Computed values

Task: estimate the r2SCAN+rVV10 result for Sm3Ni6Sb5 in P-6.
Answer: lowest intraband plasma frequency over all polarization directions 0.98 eV, highest plasma frequency ω_p in any direction 3.22 eV, Drude plasma frequency for E ∥ a 0.98 eV, ħω_p,b 0.98 eV, intraband plasma frequency for c-axis polarisation 3.22 eV and square root of the Fermi-surface average of v_F² 2.32 10⁵ m/s

Task: estimate the r2SCAN result for SnBi2Sb2 in P-3m1.
Answer: lowest intraband plasma frequency over all polarization directions 2.06 eV, largest plasma energy ħω_p along any direction 2.60 eV, Drude plasma frequency for E ∥ a 2.60 eV, ħω_p,b 2.60 eV, intraband plasma frequency for c-axis polarisation 2.06 eV and square root of the Fermi-surface average of v_F² 6.04 10⁵ m/s

Task: estimate the r2SCAN+rVV10 result for BiLa2Te3 in P-4m2.
Answer: lowest intraband plasma frequency over all polarization directions 0.49 eV, largest plasma energy ħω_p along any direction 5.76 eV, Drude plasma frequency for E ∥ a 5.76 eV, ħω_p,b 5.76 eV, intraband plasma frequency for c-axis polarisation 0.49 eV and square root of the Fermi-surface average of v_F² 12.91 10⁵ m/s

Task: estimate the PBEsol result for CTa in P63/mmc.
Answer: lowest intraband plasma frequency over all polarization directions 3.18 eV, largest plasma energy ħω_p along any direction 3.22 eV, Drude plasma frequency for E ∥ a 3.18 eV, ħω_p,b 3.18 eV, intraband plasma frequency for c-axis polarisation 3.22 eV and square root of the Fermi-surface average of v_F² 4.81 10⁵ m/s

Task: estimate the r2SCAN result for Ca5GeSnTe3 in Amm2.
Answer: lowest intraband plasma frequency over all polarization directions 0.96 eV, largest plasma energy ħω_p along any direction 1.80 eV, Drude plasma frequency for E ∥ a 1.49 eV, ħω_p,b 1.80 eV, intraband plasma frequency for c-axis polarisation 0.96 eV and square root of the Fermi-surface average of v_F² 4.06 10⁵ m/s

Q: What does r2SCAN give for B4HfTi in P6/mmm?
A: The lowest intraband plasma frequency over all polarization directions is 3.78 eV, the largest plasma energy ħω_p along any direction is 4.37 eV, the Drude plasma frequency for E ∥ a is 4.37 eV, the ħω_p,b is 4.37 eV, the intraband plasma frequency for c-axis polarisation is 3.78 eV and the square root of the Fermi-surface average of v_F² is 7.53 10⁵ m/s.

Task: estimate the r2SCAN result for Ag3Mn in Pm-3m.
Answer: lowest intraband plasma frequency over all polarization directions 6.37 eV, largest plasma energy ħω_p along any direction 6.37 eV, Drude plasma frequency for E ∥ a 6.37 eV, ħω_p,b 6.37 eV, intraband plasma frequency for c-axis polarisation 6.37 eV and square root of the Fermi-surface average of v_F² 8.14 10⁵ m/s

Task: estimate the PBEsol result for Nb4O24Sr7Zr4 in R3.
Answer: lowest intraband plasma frequency over all polarization directions 2.38 eV, largest plasma energy ħω_p along any direction 2.43 eV, Drude plasma frequency for E ∥ a 2.38 eV, ħω_p,b 2.38 eV, intraband plasma frequency for c-axis polarisation 2.43 eV and square root of the Fermi-surface average of v_F² 3.82 10⁵ m/s

Task: estimate the r2SCAN result for orthorhombic PtSi.
Answer: lowest intraband plasma frequency over all polarization directions 4.59 eV, largest plasma energy ħω_p along any direction 5.00 eV, Drude plasma frequency for E ∥ a 5.00 eV, ħω_p,b 4.94 eV, intraband plasma frequency for c-axis polarisation 4.59 eV and square root of the Fermi-surface average of v_F² 7.83 10⁵ m/s

Task: estimate the PBEsol result for CsLaNi8P8Sr2 in P4/nmm.
Answer: lowest intraband plasma frequency over all polarization directions 0.50 eV, largest plasma energy ħω_p along any direction 4.75 eV, Drude plasma frequency for E ∥ a 4.75 eV, ħω_p,b 4.75 eV, intraband plasma frequency for c-axis polarisation 0.50 eV and square root of the Fermi-surface average of v_F² 3.99 10⁵ m/s

Q: What does r2SCAN+rVV10 give for Nb4NiTe4 in Pbam?
A: The lowest intraband plasma frequency over all polarization directions is 0.56 eV, the highest plasma frequency ω_p in any direction is 3.00 eV, the square root of the Fermi-surface average of v_F² is 2.36 10⁵ m/s, the ρ × λ is 39.9 10⁻¹⁶ Ω m², the resistivity times electron mean free path along the axis where the product is smallest is 14.8 10⁻¹⁶ Ω m² and the ρλ figure of merit along the least favorable axis is 299.1 10⁻¹⁶ Ω m².

Task: estimate the r2SCAN result for Ge2Th3 in P4/mbm.
Answer: lowest intraband plasma frequency over all polarization directions 2.81 eV, largest plasma energy ħω_p along any direction 3.18 eV, Drude plasma frequency for E ∥ a 3.18 eV, ħω_p,b 3.18 eV, intraband plasma frequency for c-axis polarisation 2.81 eV and square root of the Fermi-surface average of v_F² 3.40 10⁵ m/s